formula; space group; case; functional; result; experiment
rhombohedral In₃BN₄; R3̄m; -; LAK; volume 11.2 Å3/atom; -
body-centered cubic niobium; -; under biaxial strain of -1.5% in the (001) plane; GGA-PBEsol; "D_calc 8.909 g/cc; average distance from each atom to its closest neighbor 2.824 Å; min. Nb–1NN distance 2.824 Å; largest Nb–ligand distance in the first coordination shell 2.824 Å; perpendicular strain ε_⊥ along the (001) normal 1.700 %"; unstrained Nb (cubic, Im-3m): density = 8.57 g/cm³ (298 K)